Computed values

Compound	Symmetry	Case	Functional	Remark	Result
amorphous In-Zn-O with In:Zn = 1:5	-	O atom (bonded to 4 Zn; 2.96 Å from the defect) at an O vacancy holding one H (charge +1; as H on metal; the missing O was bonded to 4 Zn; nearest metals Zn at 2.0 Å, Zn at 2.1 Å, Zn at 2.2 Å, Zn at 2.6 Å and Zn at 3.6 Å)	r2SCAN	not checked against measurements; a learned potential made the glass; includes a lasting rearrangement of the glass; without the cell's charged background, about 0.2 eV higher per unit of positive charge; with the core hole its sign may differ	O 1s binding energy shift without final-state effects, relative to the O average in the defect-free film 0.15 eV; initial-state ΔBE(O 1s) vs. the same atom without the defect 0.03 eV
aminated monoclinic HfO2(001), with 3.8 bridging NH2 and 3.8 bridging OH per nm²	-	band of the twist of NH2 bonded to two Hf (mixed with the wag of NH2 bonded to two Hf; 4 modes per cell), 1.1 nm² supercell	rev-vdW-DF2	such values missed their lab check in r2SCAN+rVV10	intensity-weighted mean harmonic frequency 667 cm⁻¹
amorphous InGaZnO4 (cooled at 3 K/ps)	-	Ga atom (bonded to 5 O; to 4 O without the defect; 2.78 Å from the defect) at interstitial H (charge -1; as H on metal; nearest metals In at 1.8 Å, Ga at 2.1 Å, Ga at 2.6 Å, Ga at 2.8 Å and Ga at 2.8 Å)	r2SCAN	such values missed their lab check; a learned potential made the glass; usually not the lowest form at this charge; includes a lasting rearrangement of the glass	⁷¹Ga QCC (C_Q) -9.6 MHz; EFG tensor asymmetry 0.44
Mo(N(CH3)2)4 adsorbed on Mo/N-terminated β-Mo2N(001)	-	-	r2SCAN+rVV10//rev-vdW-DF2	the same calculation in rev-vdW-DF2 missed its lab check on binding energies; may include the slab's own magnetism	harmonic Gibbs free energy of adsorption at 10 Pa and 200 °C -3.03 eV; harmonic Gibbs free energy of adsorption at 10 Pa and 300 °C -2.65 eV; harmonic Gibbs free energy of adsorption at 10 Pa and 400 °C -2.27 eV
3L WSe2 (AbA/BcB/AbA)	-	registry given bottom first, anions in caps, symmetric dual-gate FET doping, electronic T = 300 K, frozen ions, top-minus-bottom vacuum offset with both sides extrapolated to the slab center (halfway between the outermost atoms)	r2SCAN+rVV10	this method missed its lab check	potential step at a hole density of 3×10¹³ cm⁻² 0.0 mV; potential step at a hole density of 1×10¹³ cm⁻² 0.0 mV; potential step at a hole density of 0.3×10¹³ cm⁻² 0.0 mV; built-in potential step without free carriers 0.0 mV; potential step at an electron density of 0.3×10¹³ cm⁻² 0.0 mV; potential step at an electron density of 1×10¹³ cm⁻² 0.0 mV
the reaction HN(CH3)2* → N(CH3)2* + H* on Si-terminated tetragonal MoSi2(112) precovered with 14.5 Si per nm²	-	1.24 nm² cell	harmonic transition-state theory on RPBE//rev-vdW-DF2	the surface itself rearranges; the layer rearranges into a higher form than its reference, and a lower one may exist; the layer is metastable	log10 of the forward rate constant in s⁻¹ at 200 °C 7.3; log10 of the forward rate constant in s⁻¹ at 300 °C 8.3; log10 of the forward rate constant in s⁻¹ at 400 °C 9.0
the reaction Ru(C2H5)(CO)2* → Ru(C2H5)(CO)* + CO* on Ru(0001)	-	-	RPBE//rev-vdW-DF2	this method puts whole depositions too far uphill	reaction energy relative to isolated adsorbed species, without coadsorbate interactions -0.05 eV
OsSc3C4	C2/m	r2SCAN-relaxed structure, b < c < a	HSE06	-	mean Fermi velocity v_F 5.50 ×10⁵ m/s